the reaction Al(CH3)F2* → Al(CH3)F* + F* on Ru(0001) was studied in rev-vdW-DF2 (remark: this method missed its lab check), where its forward barrier E$_{a}$,fwd, referenced to the adsorbed reactant equals 0.96 eV and its apparent activation barrier, referenced to the gas-phase reactant equals -0.45 eV. Within optB88-vdW//rev-vdW-DF2, the reaction Mo((CH3)3CN)2(C2H5)Cl* → Mo((CH3)3CN)2(C2H4)Cl* + H* on Mo(110) (remark: the same calculation in rev-vdW-DF2 missed its lab check; a bond is so stretched that an adsorbate may be little more than its pieces) is found to have a forward barrier E$_{a}$,fwd, referenced to the adsorbed reactant of 0.64 eV.